Simulation summary

formula  symmetry  system  functional  ⟨dNN⟩ [angstrom]  film thickness (nucleus to nucleus) [angstrom]  minimum interatomic distance [angstrom]
Fe3Ni2  C2/m  (100) surface, 11.3 Å film  DFT (PBEsol)  2.359  9.786  2.309